Simulation summary

Task: estimate the r2SCAN+rVV10 result for bis(ethylcyclopentadienyl)ruthenium adsorbed on a full inhibitor layer of (dimethylamino)trimethylsilane (bound by SiMe3(NMe2) + H* → SiC3H9* + C2H7N; 2.8 per nm²), less one molecule per cell, on Cu2O(100) with bridging OH at an areal density of 5.6/nm², standing in for copper's native oxide (1.43 nm² cell).
Answer: shortest distance from the molecule's C to the surface's H 2.25 Å, height of the precursor's Ru above the undisturbed layer's top heavy atom 1.5 Å and net Bader charge of the adsorbed molecule 0.00 e

Q: What does r2SCAN meta-GGA give for a Ga atom (bonded to 4 O; to 5 O without the defect; 2.45 Å from the defect) at an O vacancy holding one H (charge -1; as H on metal; the missing O was bonded to 3 Ga; nearest metals Ga at 1.6 Å, Ga at 1.9 Å, Ga at 2.4 Å, Ga at 3.2 Å and Ga at 3.5 Å) in Ga2O3 in the amorphous phase (remark: such values missed their lab check; a learned potential made the glass; metals trap two of the electrons, and in HSE06 such forms are almost never as stable as charge +1)?
A: The quadrupole coupling C_Q of ⁷¹Ga is 27.5 MHz and the field-gradient asymmetry η is 0.65.

Task: estimate the DFT (PBEsol) result for Y-doped polar orthorhombic HfO2 (Pca2₁) with Y on 6.25% of cation sites and charge-compensating vacancies on 1.56% of O sites (stress-free, one quasi-random Hf30Y2O63 cell, single domain, axis 1 the long one and 3 along the polarization as counted from fluorite) (remark: not checked against measurements).
Answer: piezoelectric constant d33 -2.0 pm/V, piezoelectric constant d31 -2.1 pm/V, piezoelectric constant d32 -2.0 pm/V, piezoelectric constant d15 -2.3 pm/V, piezoelectric constant d24 7.6 pm/V and piezoelectric constant d33,f of a clamped film (along c) -3.36 pm/V

Task: estimate the HSE06 hybrid DFT result for nitrogen substituting for oxygen (NO) in baddeleyite (zirconium dioxide) (on the 4e site with 3 Zr + 1 O neighbours at a mean 2.21 Å) (remark: a charge may not be stable; the host's gap may be too narrow; not checked against measurements).
Answer: transition level above valence band (+4/+3) 1.47 eV, transition level below conduction band (+4/+3) 3.80 eV, transition level above valence band (+3/+2) 1.62 eV, transition level below conduction band (+3/+2) 3.65 eV, transition level above valence band (+2/+1) 1.81 eV and transition level below conduction band (+2/+1) 3.46 eV

Q: What does r2SCAN meta-GGA give for an O atom (bonded to 1 In and 2 Ga; 2.73 Å from the defect) at an O vacancy holding one H (charge -1; as H on metal; the missing O was bonded to 2 In and 2 Ga; nearest metals Ga at 2.0 Å, In at 2.2 Å, In at 2.4 Å, Ga at 2.5 Å and Ga at 3.3 Å) in amorphous InGaO_x (In/Ga = 3/1) (remark: not checked against measurements; a learned potential made the glass; it may ionize in a larger cell; metals trap two of the electrons, and in HSE06 such forms are almost never as stable as charge +1; includes a lasting rearrangement of the glass; without the cell's charged background, about 0.2 eV higher per unit of positive charge; with the core hole its sign may differ)?
A: The initial-state O 1s binding-energy shift (relative to its element's mean in the defect-free film) is 0.33 eV and the initial-state O 1s binding-energy shift (relative to the same atom without the defect) is 0.15 eV.

Q: What does a collision-limit estimate on PBE0-D3(BJ) with Lindemann falloff give for the gas-phase reaction cyclo[CH(SiI3)CHCHCHCH] → cyclo[CH(SiI2)CHCHCHCH] + I (remark: not checked against measurements)?
A: The log10 of an upper bound on the rate constant in s⁻¹ (300 °C, in 100 Pa of N2) is -8.4.

Task: estimate the r2SCAN + SOC result for LiAg2Ge (Fm-3m, cubic) (r2SCAN structure).
Answer: product ρλ of resistivity and mean free path (constant mean free path) 11.8 ×10⁻¹⁶ Ω m²

Task: estimate the r2SCAN meta-GGA result for titanium (P63/mmc, hexagonal) (in shear on (10-10) along [-12-10], other stresses relaxed) (remark: in r2SCAN the structure is unstable, or nearly so, even before it's strained).
Answer: shortest Ti-Ti distance (among the unstrained crystal's neighbours, at the highest stress) 2.83 Å and longest Ti-Ti distance (among the unstrained crystal's neighbours, at the highest stress) 3.12 Å

Q: What does ωB97X-D3(BJ) give for gaseous TaMe4 (name: tetramethyltantalum) (remark: a structure keeps a stray imaginary mode)?
A: The Hirshfeld charge on the Ta atom is 0.65 e, the Hirshfeld charge on each methyl ligand is -0.16 e, the Hirshfeld spin population on the Ta atom is 0.83 and the Hirshfeld spin population on each methyl ligand is 0.04.

Q: What does HSE06 on r2SCAN geometries give for a Zn atom (bonded to 5 O; 3.49 Å from the defect) at interstitial H (charge -1; as a hydroxyl; nearest metals Ga at 2.4 Å, In at 2.5 Å, Zn at 2.5 Å, In at 2.8 Å and In at 2.8 Å) in amorphous InGaZnO4 (cooled at 270 K/ps) (remark: such values missed their lab check; a learned potential made the glass; metals trap two of the electrons, and in HSE06 such forms are almost never as stable as charge +1; includes a lasting rearrangement of the glass; the sign means little, as η is near 1)?
A: The quadrupole coupling C_Q of ⁶⁷Zn is 12.8 MHz.

Q: What does r2SCAN meta-GGA give for an arsenic–vacancy defect pair (AsGe–VO) in rutile germania (charge +1) (remark: such values missed their lab check)?
A: The initial-state O 1s binding-energy shift from the perfect crystal (mean over 2 atoms 2.9 Å from the defect's centre) is 0.55 eV, the initial-state O 1s binding-energy shift from the perfect crystal (mean over 2 atoms 3.3 Å from the defect's centre) is 0.64 eV, the initial-state O 1s binding-energy shift from the perfect crystal (one atom 3.6 Å from the defect's centre) is 0.42 eV, the initial-state Ge 2p binding-energy shift from the perfect crystal (one atom 3.7 Å from the defect's centre) is 0.21 eV and the initial-state O 1s binding-energy shift from the perfect crystal (one atom 4.5 Å from the defect's centre) is 0.70 eV.

Task: estimate the ωB97M-V/SMD//B3LYP-D4 result for the second intermediate in the aqueous cleavage of the Ge-O bond of Ge(OH)2F-OSiH3 (a cluster model of SiGe's oxide) by HCl (3 further explicit waters, etchant at 1 mol/L, its parts already together, associative path; at this point: adduct).
Answer: Ge-O Wiberg bond order (bond to the leaving group) 0.40, intrinsic atomic orbital charge on the central Ge 1.63 e, intrinsic atomic orbital charge on the leaving O -0.84 e and Ge-Cl Wiberg bond order (new bond) 0.82

Q: What does HSE06 hybrid DFT give for an O vacancy binding two H atoms in amorphous In-Ga-Zn-O (In:Ga:Zn = 1:1:4) (remark: a learned potential made the glass; not checked against measurements; a larger cell would probably lower r2SCAN's barrier at some sites)?
A: The standard deviation over sites of the lowest single-hop barrier (charge 0, from two H on metals to H2) is 0.31 eV.

Task: estimate the PBEsol ΔSCF on r2SCAN+rVV10 geometries result for a Ru atom (in H3N2Ru; bonded to 2 N, and to 2 O of the surface) of the adsorbed product of the step O-Ru(C5H5)* + N2H4 → O-Ru(NHNH2)* + CpH (earlier: RuCp2 binds at O-H and loses Cp as CpH) on hydroxylated α-cristobalite SiO2(101) (single silanols, 4.9 OH/nm²) (coverage 0.61 per nm²) (remark: not checked against measurements; the product may have lower forms; about the mean of a spin-split line; less sure for a transition metal in a compound).
Answer: core-level Ru 3d5/2 binding-energy shift (relative to Ru bonded to 10 C in gaseous RuCp2) 0.85 eV

Q: What does PBE0-D3(BJ) give for gaseous [Sb(OSiMe3)3]2?
A: The shortest Sb-O distance (centre to ligand) is 1.928 Å, the longest Sb-O distance (centre to ligand) is 1.963 Å, the intrinsic atomic orbital charge on the central Sb is 1.50 e, the Bader charge on the central Sb is 2.01 e and the distance between the two central atoms is 3.814 Å.

Task: estimate the harmonic transition-state theory on rev-vdW-DF2 result for the dissociation of adsorbed CH2CH(CH2)O into adsorbed CH2CH(CH)O and H on Rh(211) (remark: this method missed its lab check on barriers).
Answer: log10 of the forward rate constant in s⁻¹ (200 °C) 10.8, log10 of the forward rate constant in s⁻¹ (300 °C) 11.2, log10 of the forward rate constant in s⁻¹ (400 °C) 11.4 and log10 of the backward rate constant in s⁻¹ (300 °C, per site at unit coverages) 6.9